First-principles data

crystal & system & theory & remark & result \\
\hline
Al₂Cl₆ adsorbed on the hydroxylated (0001) surface of α-Al₂O₃, with 15.3 bridging OH groups per nm² & coverage 0.73 per nm², intact & rev-vdW-DF2//r²SCAN+rVV10 & not checked against measurements; partly dissociated, with a bond stretched by over 18% & binding energy to the surface (negative if bound) -3.00 eV \\
non-crystalline SiCN hydrogenated to 39 at.% H (cell formula Si₃₆N₂₂C₂₈H₅₄) & one N2 molecule, at one cell's bottleneck, in a ring of 12 Si, 5 C and 7 N atoms, centred 1.42 Å from the nearest atom of the undisturbed glass, closest contact N to H 2.06 Å & transition-state theory on r²SCAN+rVV10 & not checked against measurements; the glass is a bond-switching model; uncertain by an order of magnitude or more; a real film may be far more permeable & log₁₀[P/(mol m⁻¹ s⁻¹ Pa⁻¹)] (that cell, dilute gas, 25 °C) -40.6; log₁₀[P/(mol m⁻¹ s⁻¹ Pa⁻¹)] (that cell, dilute gas, 200 °C) -31.3; log₁₀[P/(mol m⁻¹ s⁻¹ Pa⁻¹)] (that cell, dilute gas, 400 °C) -26.5 \\
Hf₀.₅Zr₀.₅O₂ with the monoclinic P21/c crystal structure & clamped to the polar phase's (111) plane at -1% biaxial strain, in its own lowest orientation, one quasi-random Hf16Zr16O64 cell & r²SCAN+rVV10 & the monoclinic phase is strongly distorted & mass density 7.939 g/cm^3; effective phonon frequency of the polar modes 307 1/cm \\
atomic Cu adsorbed on Al-terminated θ-CuAl2(001) precovered with 9.6 Cl per nm² & 1.46 nm² cell & r²SCAN+rVV10//rev-vdW-DF2 & the same calculation in rev-vdW-DF2 missed its lab check on clean surfaces; the surface itself rearranges; the layer rearranges into a lower form than its reference; an adsorbed atom has sunk below the surface; an adsorbed state may be short-lived; may include a further rebuilding of the surface & formation energy against Cu(s) -0.41 eV; change in adsorption energy relative to the clean surface (positive = weaker binding) -0.81 eV \\
ZrO₂ with the monoclinic P21/c structure, Co acceptors on 9.38% of the cation sublattice, O-site vacancies (4.69%) providing charge compensation & stress-free, one quasi-random Zr29Co3O61 cell & r²SCAN+rVV10 & - & mean strain-clamped static permittivity, electronic plus ionic 18.8; lowest principal static dielectric constant at constant strain 16.5; intermediate principal value of the clamped static dielectric tensor 19.5; highest principal static relative permittivity at constant strain 20.3 \\
bare Ge(100), with buckled dimers (p(2×2)) & N atom (in C2H6N; bonded to 2 C, and to Ge of the surface) of the adsorbed product of the step Hf(NMe2)4 → Hf(NMe2)3* + NMe2*, coverage 0.78 per nm² & r²SCAN ΔSCF on r²SCAN+rVV10 geometries & its lab check passed, but had no case like this; the product may have lower forms & N 1s core-level binding energy (CLBE, from the surface's pre-adsorption vacuum level, aligned to one measured peak) 402.57 eV \\
4H-SiC & O incorporated on the C sublattice, 4H polytype, charge +1, spin 1/2, on the hexagonal site of C, about Cs symmetry, nucleus: Si with 4 C at 1.88 to 1.89 Å, 3.09 Å from the atom with the most spin, mean of 2 alike & DD-PBE0 on HSE06 geometries & - & Voronoi spin population of the atom 0.012 electrons \\
O_i in a-InGaZnO₄ (quench rate 270 K/ps) & at a site where it rests at charge 0 as a peroxide ion, with O bonded to Zn at 2.02 Å, Ga at 2.06 Å, and O bonded to Ga at 1.98 Å, Zn at 2.03 Å & DD-PBE0 & a learned potential made the glass; not checked against measurements, and a related check on crystals missed; one site in one model; includes a lasting rearrangement of the glass & (0/-2) level's depth below the conduction band minimum 1.64 eV; (0/-2) level relative to the valence band maximum 1.97 eV \\
the gas-phase reaction Ni(acac)2 + H2O → Ni(OH)(acac) + Hacac & acac: acetylacetonato & ωB97M(2)//PBE0-D3(BJ) & not checked against measurements; a ground state's spin is unsure & heat of reaction at 298 K (ΔH, negative if exothermic) 147.2 kJ mol⁻¹ \\
BPSG (Si₂₈B₆P₄O₇₅ model, Si:B:P = 14:3:2) & reaction B-O + H2 → B-H + H-O of one molecule with one B-O bond, at one 1.37 Å bond picked as typical, with the attacked B bonded to 3 O, and the leaving O to 1 B and 1 Si at an angle of 138° to the bond, in the product & r²SCAN+rVV10 & the glass is a bond-switching model & partial charge of the attacked boron from Bader analysis 2.25 e; Bader charge on the leaving O atom -1.46 e; Bader effective charge of the attacking H atom from the molecule -0.63 e; q_Bader(transferred H) 0.66 e \\
Al(C2H5)2Cp adsorbed on Al/Ni-terminated NiAl(110) & - & optB88-vdW//rev-vdW-DF2 & the same calculation in rev-vdW-DF2 missed its lab check; some starts fell apart, so it may be short-lived & formation energy (against Al(C2H5)2Cp(g)) -1.21 eV; formation energy relative to Al(s), CH₄(g) and H₂(g) 7.20 eV \\
shandite Rh₃Tl₂S₂ & r2SCAN structure & HSE06 + Boltzmann transport with a constant relaxation time & the same calculation in r2SCAN missed its lab check on Hall coefficients for a constant mean free path & weak-field ordinary Hall coefficient at 295 K with the magnetic field along the a axis 4.54 ×10⁻¹⁰ m³/C; 295 K low-field ordinary Hall coefficient (B along c, electrons negative, holes positive) 10.2 ×10⁻¹⁰ m³/C; directionally averaged low-field Hall coefficient R0 at T = 295 K 6.41 ×10⁻¹⁰ m³/C \\
amorphous In-Ga-Zn-O (In:Ga:Zn = 10:1:1) & In atom (bonded to 6 O at 2.14 to 2.25 Å), defect-free, quenched sample 4 & r²SCAN with semicore states & such values missed their lab check, which had only other elements; a learned potential made the glass & ¹¹⁵In C_Q 144 MHz \\
amorphous SiO₂ bearing 4.1 fluorine atoms per square nanometer & C atom (in C3H6O; bonded to O and 2 C, and to O of the surface) of reacted acetone (inserted into a surface Si-O bond), coverage 0.69 per nm² & PBEsol ΔSCF on r²SCAN+rVV10 geometries & not checked against measurements; one small patch, and a learned potential made the glass; the surface is metastable, as it has a lower form; other products may be lower & core-level C 1s binding-energy shift (relative to C bonded to O and 2 C in gaseous acetone) 0.71 eV \\
AlH(CH₃)₂* → AlH(CH₃)* + CH₃* on Ru-precovered, Al-terminated RuAl(100) (22.3 Ru/nm²) & 1.07 nm² cell & optB88-vdW//rev-vdW-DF2 & the same calculation in rev-vdW-DF2 missed its lab check on clean surfaces' barriers; a bond is so stretched that an adsorbate may be little more than its pieces; the program warned about an electronic state; an adsorbed state may be short-lived; it may split as it lands; the barrier may be far too high, as the path may not begin at the reactant's lowest pose; the layer is metastable; further bonds break past the saddle & forward activation barrier from the adsorbed reactant 0.35 eV \\
gas-phase SeH⁺ production via e⁻ + SeH(SiH₃) → SeH⁺ + SiH₃ + 2e⁻ & - & ωB97M-V//ωB97X-D3(BJ) & not checked against measurements & thermochemical threshold Eth(0 K) 12.98 eV \\
a 5-layer stack of BN in Ab Bc Ab Bc Ca stacking & sites lettered from the bottom, anions in capitals & HSE06-D3(BJ) on r²SCAN+rVV10 geometries & not checked against measurements & electrostatic potential jump from the vacuum below to the vacuum above 227.4 mV; vertical 2D polarization (up is positive) 2.013 pC/m \\
gas-phase reaction SiMe3(OEt) → SiMe3(OH) + C2H4 & - & CCSD(T)//PBE0-D3(BJ) & not checked against measurements & single-step enthalpy barrier at 298 K 270.3 kJ mol⁻¹ \\
monoclinic HfO₂ & F incorporated on the O sublattice adjacent to Sn incorporated on the Hf sublattice, charge +1, on the O site with 3 Hf at 2.04 to 2.14 Å, atom: Hf with 6 O at 2.03 to 2.23 Å and 1 F at 2.16 Å, 2.2 Å from the defect & HSE06 ΔSCF on r²SCAN geometries & such values missed their lab check, which had only other elements; the frozen core may make Hf's shifts 10 to 20% too large & Hf 4f core-level shift relative to the perfect crystal 0.54 eV \\
gas-phase silylation SiH2Cl2 + SiH2Cl2 → SiH2ClSiHCl2 + HCl & - & transition-state theory with Eckart tunneling on ωB97M-V//ωB97X-D3(BJ) & not checked against measurements & base-10 logarithm of the high-pressure-limit probability of reaction per collision at 100 °C -39.4; base-10 logarithm of the high-pressure-limit probability of reaction per collision at 200 °C -32.1; base-10 logarithm of the high-pressure-limit probability of reaction per collision at 300 °C -27.2; base-10 logarithm of the high-pressure-limit probability of reaction per collision at 400 °C -23.8 \\
pseudomorphic Zr overlayer on Mo(100) & - & GGA-PBEsol & the same calculation in r2SCAN+rVV10 missed its lab check on wetting & per-atom energy of deposited monolayer 1 relative to the unstrained bulk metal (negative if the film wets the substrate) -1.27 eV; formation energy per atom of monolayer 2 relative to the unstrained bulk metal 0.11 eV; formation energy per atom of monolayer 3 relative to the unstrained bulk metal 0.00 eV; change in surface energy on adding the first monolayer, relative to the bulk metal -2.08 J m-2; mean adatom binding energy in the first ML, gas-phase atom reference (positive = bound) 8.06 eV; energy per atom for the first ML to go subsurface, under the outermost substrate layer 1.66 eV \\
pristine cobalt (0001) substrate & Cl atom (in Cl3MoO; bonded to Mo, and to Co of the surface; one of 2 alike) of the adsorbed product of the step MoOCl4 → MoOCl3* + Cl*, coverage 1.19 per nm² & r²SCAN ΔSCF on r²SCAN+rVV10 geometries & not checked against measurements; the product may have lower forms & Cl 2p3/2 core-electron binding energy shift (ΔCEBE) relative to Cl bound to Mo in an isolated MoOCl₄ molecule once the adsorbate-free substrate's work function is added -2.32 eV; initial-state Cl 2p3/2 chemical shift referenced to Mo-bonded Cl in the free MoOCl₄ molecule, after adding the surface's pre-adsorption work function -0.10 eV; final-state contribution to the Cl 2p3/2 core-level shift relative to Cl bonded to Mo in gas-phase MoOCl₄, with the work function of the adsorbate-free surface added -2.22 eV \\
CH₂C(CH₂)NCCHN/δ-Ni₂Si(100) (Ni-terminated, axes b < a < c) & - & r²SCAN+rVV10//rev-vdW-DF2 & the same calculation in rev-vdW-DF2 missed its lab check & formation energy relative to CH₄(g), NH₃(g) and H₂(g) 7.29 eV \\
AlN(0001) fully covered by NH₂ and NH₃ in a 3:1 ratio, one per top Al site & Mo(CO)6 adsorbed, 1.00 nm² cell, gas at 10 Pa & transition-state theory on r²SCAN+rVV10 & not checked against measurements; the polar slab has an unscreened field & base-10 logarithm of the equilibrium fractional coverage of the intact adsorbate at 250 °C, without reactions -9.1 \\
a shorted capacitor of polar (Pca21) Hf0.5Zr0.5O2 (111) between Ru(0001) electrodes & 6 cation planes thick, ordered alloy, hcp Ru strained to fit the film, abrupt single-domain model, polarization counted from cubic fluorite, with 1/2 O removed for each outermost cation at its top interface, polarized away from the top interface & PBEsol with a finer k-mesh on r²SCAN+rVV10 geometries & not checked against measurements; includes any change in the interface's reconstruction & energy relative to the stoichiometric interface (O₂ reference at 0 K, uncorrected) 3.68 eV per O removed \\
Mo(PhEt)2 adsorbed on Mo(111) & PhEt: ethylbenzene & detailed balance with unit sticking on rev-vdW-DF2 & this method missed its lab check on binding energies; some starts fell apart, so it may be short-lived & log₁₀ of the desorption rate coefficient in s⁻¹ at 200 °C -5.5; log₁₀ of the desorption rate coefficient in s⁻¹ at 300 °C -1.4; log₁₀ of the desorption rate coefficient in s⁻¹ at 400 °C 1.4 \\
Mg-Ti co-doped wurtzite Al₀.₆₇Sc₀.₃₃N with 8.33% Mg and 8.33% Ti on the cation sites & stress-free, one quasi-random Al24Sc16Ti4Mg4N48 cell & r²SCAN & the same calculation in HSE06 missed its lab check & calculated bandgap (counting any defect levels) 2.22 eV \\
single Mg atom on freestanding 1H-WSe₂ monolayer with an Se divacancy formed by removing the top and bottom Se atoms of one column & at the transition state for passing through & r²SCAN+rVV10 & - & perpendicular distance from the mid-plane of the sheet 0.00 Å; Bader partial charge of magnesium 1.48 e; site-projected moment of Mg (Hirshfeld scheme) 0.00 Bohr magnetons; total magnetic moment 0 Bohr magnetons; d_min(Mg–W) 2.54 Å; d_min(Mg–Se) 2.77 Å \\
RuO4 adsorbed on Ru(0001) precovered with 7.9 NH per nm² & 1.02 nm² cell & rev-vdW-DF2 & the layer rearranges into a higher form than its reference, and a lower one may exist; an adsorbed state may be short-lived & sum of net atomic Bader charges over the adsorbate -2.20 e; Δφ on adsorption 0.53 eV; highest harmonic wavenumber of the adsorbate 642 1/cm \\
aqueous equilibrium [PbF3]⁻ + F⁻ ⇌ [PbF4]²⁻ & - & r²SCAN-D4/SMD//B3LYP-D4 with no outer waters & the same calculation in ωB97M-V/SMD missed its lab check; the method's mean absolute error on like measurements is 8.8 log units & log K for binding at 25 °C 1.9 \\
AlF on CoAl(110) with mixed Al/Co termination & 0.91 nm² cell & rev-vdW-DF2 & not checked against measurements & coverage-averaged adsorption energy at 13.2/nm², per adsorbate, negative when stable -2.36 eV \\
amorphous In-Ga-Zn-O (In:Ga:Zn = 1:2:1) & O atom (bonded to 2 Ga and 1 Zn; 3.96 Å from the defect) at an O vacancy (charge 0; the missing O was bonded to 1 In and 2 Ga; nearest metals In at 1.6 Å, Ga at 1.7 Å, Ga at 2.1 Å, Ga at 3.5 Å and Ga at 3.7 Å) & r²SCAN & such values missed their lab check; a learned potential made the glass & nuclear quadrupole coupling constant C_Q of ¹⁷O 3.15 MHz; electric-field-gradient (EFG) asymmetry η 0.28 \\